Calculated properties

## Cd2ZnTe3 in P3m1, -0.5% biaxial strain in the (0001) plane
DFT (r2SCAN) results
average volume per atom: 32.8 Å^3/atom

## LaGeS in P4/nmm
optB88-vdW results
electronic density of states near the Fermi level (within about 0.2 eV): 0.481 states/eV per atom